the aqueous cleavage of the Si-Ge bond of SiF3-Ge(SiH3)3 (a cluster model of SiGe) by HF2⁻, 3 further explicit waters, etchant at 1 mol/L, associative path / PBE0-D3(BJ)/SMD//B3LYP-D4 (remark: this method missed its lab check; the vibrations don't confirm a saddle) / Gibbs energy of the first transition state relative to the separated reactants (Si-F forms, 25 °C) 29.9 kJ/mol
the aqueous cleavage of the Si-Ge bond of SiH2(GeH3)-GeH3 (a cluster model of SiGe) by HF with H3O⁺, 3 further explicit waters, etchant at 1 mol/L, its parts already together, associative path / r2SCAN-D4/SMD//B3LYP-D4 (remark: this method missed its lab check; no saddle was found, so a constrained structure stands in for it) / Gibbs energy of the first transition state relative to the separated reactants (Si-F forms and H transfer, 25 °C) 112.0 kJ/mol
aqueous oxalic acid attack breaking the Zr-O bond of Zr(OH)3-OZr(OH)3 (ZrO2 cluster model), microsolvated by 3 extra waters, 1 mol/L etchant, metal binds the entering ligand first / PBE0-D3(BJ)/SMD//B3LYP-D4 (remark: this method missed its lab check; in ωB97M-V/SMD it lies below a neighboring minimum, so is no barrier from that side; includes the metal's uptake of water; the metal may hold too few waters; forms with a further bridge, which can be much lower, were left out) / Gibbs energy of the first transition state relative to the separated reactants (Zr-O forms, 25 °C) -75.7 kJ/mol
acid hydrolysis of the Si–C bond in the low-k organosilicate cluster model Si(OH)3-CH3 by aqueous H3O⁺, dissociative reaction path, 1 M etchant, 4 added explicit waters / LC-ωPBE-D3(BJ)/SMD//B3LYP-D4 (remark: this method missed its lab check; a structure keeps a stray imaginary mode; probably too high, as the hydronium must stay beside the bond) / Gibbs energy of the first transition state relative to the separated reactants (Si-C breaks and H transfer, 25 °C) 169.0 kJ/mol
reaction of Al(OH)2(H2O)–NHAl(OH)2(H2O) (model compound for AlN) with HF and the H3O⁺ ion that cleaves the Al–N linkage in water, explicit solvation by 3 extra waters, 1 molar etchant in preassociated form, bond from metal to entering group formed first / ωB97M-V/C-PCM//B3LYP-D4 (remark: this method missed its lab check; includes the metal's uptake of water; the metal may hold too few waters; forms with a further bridge, which can be much lower, were left out) / Gibbs energy of the first transition state relative to the separated reactants (Al-F forms, 25 °C) -58.3 kJ/mol / Gibbs energy of the product complex relative to the separated reactants (25 °C) -167.0 kJ/mol
aqueous oxidation of the Ge-Ge bond of Ge(OGeH3)3-GeH3 (a cluster model of germanium under its native oxide) by peracetic acid, 1 M etchant, +3 explicit H2O, multi-step oxidation / r2SCAN-D4/SMD//B3LYP-D4 (remark: this method missed its lab check; a structure keeps a stray imaginary mode; the vibrations don't confirm a saddle) / Gibbs energy of the first transition state relative to the separated reactants (Ge-O forms and 2 H transfers, 25 °C) 68.7 kJ/mol
Si(OH)3-Si(OH)3 silicon cluster model with its Si-Si bond oxidized by H2O2 in aqueous solution, 1 M etchant, +3 explicit H2O, multi-step oxidation / LC-ωPBE-D3(BJ)/SMD//B3LYP-D4 (remark: this method missed its lab check; in ωB97M-V/SMD it lies below a neighboring minimum, so is no barrier from that side) / Gibbs energy of the first transition state relative to the separated reactants (Si-O forms and H transfer, 25 °C) 75.8 kJ/mol
H2SO4-assisted hydrolysis of the Si-O bond of Si(OH)3-OH in aqueous solution, 3 additional explicit water molecules, 1 M preassociated etchant, associative pathway / LC-ωPBE-D3(BJ)/SMD//B3LYP-D4 (remark: this method missed its lab check; in ωB97M-V/SMD it lies below a neighboring minimum, so is no barrier from that side) / Gibbs energy of the first transition state relative to the separated reactants (Si-O forms and H transfer, 25 °C) 54.9 kJ/mol / Gibbs energy of the second transition state relative to the separated reactants (H transfer, 25 °C) 54.5 kJ/mol
water-induced Ge–Si bond scission in aqueous GeH2(SiH3)-SiH3 (a molecular model of SiGe), direct mechanism in pure water, no adduct, 4 extra explicit H2O / LC-ωPBE-D3(BJ)/SMD//B3LYP-D4 (remark: this method missed its lab check; a structure keeps a stray imaginary mode) / Gibbs energy of the first transition state relative to the separated reactants (2 Ge-O bonds form and Ge-Si breaks, 25 °C) 209.0 kJ/mol
Si-H bond oxidation by HO2⁻ in water (Si cluster model SiH(SiH3)F-H), 1 M etchant, +3 explicit H2O, multi-step oxidation / ωB97M-V/C-PCM//B3LYP-D4 (remark: this method missed its lab check; no saddle was found, so a constrained structure stands in for it) / Gibbs energy of the first transition state relative to the separated reactants (Si-O forms, 25 °C) 16.7 kJ/mol
Si-H scission by HF2⁻ (aq., Si(OSiH3)2(SiH3)-H cluster for native Si oxide), microsolvated by 3 extra waters, 1 mol/L etchant, associative route / PBE0-D3(BJ)/SMD//B3LYP-D4 (remark: this method missed its lab check) / Gibbs energy of the first transition state relative to the separated reactants (Si-F forms and H transfer, 25 °C) 55.0 kJ/mol / Gibbs energy of the intermediate relative to the separated reactants (adduct, 25 °C) 39.2 kJ/mol / Gibbs energy of the second transition state relative to the separated reactants (Si-H breaks and H transfer, 25 °C) 60.8 kJ/mol
oxidation of the Si–Ge bond in the SiGe cluster model Si(GeH3)2F-GeH3 by HO2⁻ in water, 1 M etchant, +3 explicit H2O, multi-step oxidation / LC-ωPBE-D3(BJ)/SMD//B3LYP-D4 (remark: this method missed its lab check; no saddle was found, so a constrained structure stands in for it; a structure keeps a stray imaginary mode) / Gibbs energy of the first transition state relative to the separated reactants (Si-O forms, 25 °C) 26.8 kJ/mol
the aqueous oxidation of the Si-H bond of SiH(SiH3)(OH)-H (a cluster model of silicon) by peracetic acid, 3 further explicit waters, etchant at 1 mol/L, multistep oxidation / ωB97M-V/SMD//B3LYP-D4 (remark: this method missed its lab check; in ωB97M-V/SMD it lies below a neighboring minimum, so is no barrier from that side) / Gibbs energy of the first transition state relative to the separated reactants (Si-O forms and 2 H transfers, 25 °C) 67.2 kJ/mol
reaction of HF in water that breaks the Si-O bond of SiH(CH3)2-OSiH3 (cluster model of a silylated oxide or low-k film), microsolvated by 3 extra waters, 1 mol/L etchant, associative route / ωB97M-V/SMD//B3LYP-D4 (remark: this method missed its lab check; in ωB97M-V/SMD it lies below a neighboring minimum, so is no barrier from that side) / Gibbs energy of the first transition state relative to the separated reactants (Si-F forms and 2 H transfers, 25 °C) 80.3 kJ/mol
the aqueous oxidation of the Si-Si bond of Si(OH)F-Si on an edge of a ten-atom cage cut from silicon and capped with H, as on a (100) face (a cluster model of silicon) by H2O2 with HCl, 3 further explicit waters, etchant at 1 mol/L, its parts already together, multistep oxidation / ωB97M-V/SMD//B3LYP-D4 (remark: this method missed its lab check; in ωB97M-V/SMD it lies below a neighboring minimum, so is no barrier from that side) / Gibbs energy of the first transition state relative to the separated reactants (Si-O forms and 2 H transfers, 25 °C) 48.4 kJ/mol
aqueous oxidation of the Si-Si bond of SiH2(NH2)-SiH3 (a cluster model of silicon-rich nitride) by peracetic acid, 1 M etchant, +3 explicit H2O, multi-step oxidation / r2SCAN-D4/SMD//B3LYP-D4 (remark: this method missed its lab check; no saddle was found, so a constrained structure stands in for it) / Gibbs energy of the first transition state relative to the separated reactants (Si-O forms, 25 °C) 17.1 kJ/mol
aqueous cleavage of the Si-O bond of Si-OH at a bridgehead of the cage Si(OSiH2O)3SiH (a cluster model of SiO2) by water, associative pathway in pure water, 3 extra explicit H2O / ωB97M-V/SMD//B3LYP-D4 (remark: this method missed its lab check; in ωB97M-V/SMD it lies below a neighboring minimum, so is no barrier from that side) / Gibbs energy of the first transition state relative to the separated reactants (Si-O forms, 25 °C) 47.1 kJ/mol / Gibbs energy of the second transition state relative to the separated reactants (2 H transfers, 25 °C) 83.8 kJ/mol / Gibbs energy of the third transition state relative to the separated reactants (2 H transfers, 25 °C) 83.6 kJ/mol
aqueous Si-Ge scission with F⁻ as the etching species (SiF3-Ge(GeH3)3 cluster for SiGe), microsolvated by 3 extra waters, 1 mol/L etchant, associative route / LC-ωPBE-D3(BJ)/SMD//B3LYP-D4 (remark: this method missed its lab check; no saddle was found, so a constrained structure stands in for it) / Gibbs energy of the first transition state relative to the separated reactants (Si-F forms, 25 °C) 35.4 kJ/mol